formula, space group, case, functional, remark, result
MoTa₂Ba₃O₉, P-3m1, T = 600 K, r²SCAN+U, -, heat-carrier mean free path (median) 15 nm; median group speed of heat-conducting phonon modes 2.7 km s⁻¹; median τph (heat carriers) 5.4 ps
ScSrSi₄N₇, P6₃mc, -, DFT-r2SCAN, -, elastic stiffness constant C11 378 GPa; elastic stiffness constant C12 115 GPa; elastic stiffness constant C13 95.2 GPa; elastic stiffness constant C33 408 GPa; elastic stiffness constant C44 123 GPa
HfTaP₃O₁₂, R3c, -, DFT-r2SCAN, without LO-TO splitting, ω_max(Γ) 1297 cm⁻¹
In₃CuP₂Te₂, P-4m2, -, r²SCAN+rVV10, -, cv at 298 K 0.258 J/g·K